Within LC-ωPBE-D3(BJ)/SMD//B3LYP-D4, the wet-chemical oxidation of SiGe by aqueous H₂O₂ as modeled at the Si-Si bond of the Si(OH)₃-Si(SiH₃)₂GeH₃ cluster (3 further explicit waters, etchant at 1 mol/L, multistep oxidation) (remark: this method missed its lab check; the change with temperature is unreliable) is found to have a log10 of the pseudo-first-order Eyring rate constant per bond in s⁻¹ at 80 °C and 1 mol/L etchant of -7.9. Within r2SCAN-D4/SMD//B3LYP-D4, Ge–Ge bond oxidation in GeH₂(GeH₃)-GeH₃ (a germanium cluster model) by HOCl in aqueous solution (3 further explicit waters, etchant at 1 mol/L, one-step oxidation) (remark: this method missed its lab check; the change with temperature is unreliable; B3LYP-D4 and ωB97M-V disagree, so the saddle may be misplaced; only the oxidant's O transfer was searched, and its Cl transfer may be much faster; ωB97M-V's barriers for Ge and SiGe are far above those from measured etch rates) is found to have a log10 of the pseudo-first-order Eyring rate constant per bond in s⁻¹ at 80 °C and 1 mol/L etchant of -1.4. Within r2SCAN-D4/SMD//B3LYP-D4, Zr-N scission by HF at an oxidized Zr nitride surface (aqueous, cluster model ZrF₃-NH₂) (3 further explicit waters, etchant at 1 mol/L, a path on which the metal first binds the new group) (remark: this method missed its lab check; the change with temperature is unreliable; the metal has fewer neighbors than in many solids, so may react far more easily than its film; the metal may hold too few waters; ωB97M-V's barriers on metals are below measured ones) is found to have a log10 of the pseudo-first-order Eyring rate constant per bond in s⁻¹ at 80 °C and 1 mol/L etchant of 6.9. Within r2SCAN-D4/SMD//B3LYP-D4, the aqueous cleavage of the Si-O bond of Si(CH3)2(OH)-OH (a cluster model of a low-k organosilicate) by OH⁻ (3 further explicit waters, etchant at 1 mol/L, associative path) (remark: this method missed its lab check; the change with temperature is unreliable) is found to have a log10 of the pseudo-first-order Eyring rate constant per bond in s⁻¹ at 80 °C and 1 mol/L etchant of 2.2.